DFT results

Compound & Method & Remark & Result \\
\hline
Fm-3m TiN(100) on I4/mcm Ta2Ni(101) & r2SCAN+rVV10 & - & work of separation 3.40 J m-2; shortest nearest-neighbour distance across the interface 2.00 angstrom; contact potential difference (CPD) -1.58 eV \\
Im-3m Li(100) on P21 HfZrO4(001) [ferroelectric hafnia (100)] & r2SCAN+rVV10 & this method failed a lab check: work of separation & work of separation 1.58 J m-2 \\
hexagonal V2AlC(0001)/orthorhombic AlInN2(100) [wurtzite (11-20)] & r2SCAN+rVV10 & this method failed a lab check: work of separation & work of separation 3.30 J m-2 \\
cubic ZnAl2O4(100)/rock-salt NiO(100) & r2SCAN+rVV10 & - & work of separation 1.69 J m-2; shortest nearest-neighbour distance across the interface 1.80 angstrom; interface dipole potential 1.15 eV \\
Pd(001) on Ti-ended PbTiO3(100) (tetragonal perovskite structure) & r2SCAN+rVV10 & this method failed a lab check: a work of adhesion's change between two substrates & work of separation 1.43 J m-2; adhesion work (no more than twice the surface energy of the metal) 1.43 J m-2; angle of contact 109 ° \\
rhombohedral AgScO2(01-12)/zinc-blende ZnTe(110) & r2SCAN+rVV10 & - & work of separation 0.46 J m-2; shortest nearest-neighbour distance across the interface 2.02 angstrom; interface dipole potential -0.75 eV \\
cubic Ni3Ge(111)/orthorhombic Hf3AlN(010) & r2SCAN+rVV10 & - & work of separation 4.39 J m-2; shortest nearest-neighbour distance across the interface 2.44 angstrom; contact potential difference (CPD) 0.72 eV \\
cubic TaC(100)/orthorhombic AlGaN2(010) [wurtzite (10-10)] & r2SCAN+rVV10 & this method failed a lab check: work of separation & work of separation 1.73 J m-2 \\
rhombohedral KNdS2(0001)/orthorhombic Ag3PS4(010) & r2SCAN+rVV10 & - & work of separation 0.21 J m-2; shortest nearest-neighbour distance across the interface 3.16 angstrom; interface dipole potential -1.08 eV \\
V-terminated V2AlC(0001) (211 MAX structure)–Ca(111) interface & r2SCAN+rVV10 & - & work of separation 2.33 J m-2; adhesion work (no more than twice the surface energy of the metal) 1.12 J m-2; angle of contact 0 °; vertical distance across the interface 2.73 angstrom \\
P63/mmc InGaO3(10-12) on P21/c Ba3As14(001) & r2SCAN+rVV10 & - & work of separation 0.72 J m-2; shortest nearest-neighbour distance across the interface 1.82 angstrom; interface dipole potential 0.27 eV \\
Pbca HfO2(010) on Pnma BeAl2O4(101) & r2SCAN+rVV10 & - & work of separation 2.37 J m-2; shortest nearest-neighbour distance across the interface 1.52 angstrom; interface dipole potential 1.09 eV \\
Co(0001) on Ti-ended Ti2SC(0001) (211 MAX structure) & r2SCAN+rVV10 & - & work of separation 4.61 J m-2; adhesion work (no more than twice the surface energy of the metal) 4.61 J m-2; angle of contact 36 °; vertical distance across the interface 2.23 angstrom \\
cubic TiC(100)/zircon-type ZrSiO4(110) & r2SCAN+rVV10 & this method failed a lab check: work of separation & work of separation 0.92 J m-2 \\
tetragonal Ba2SnO4(001)/cubic ScPtSb(100) & r2SCAN+rVV10 & - & work of separation 0.63 J m-2; shortest nearest-neighbour distance across the interface 2.10 angstrom; interface dipole potential -1.63 eV \\
C2/m NbSb2(20-1) on P4/nmm SrHCl(001) & r2SCAN+rVV10 & this method failed a lab check: work of separation & work of separation 0.24 J m-2 \\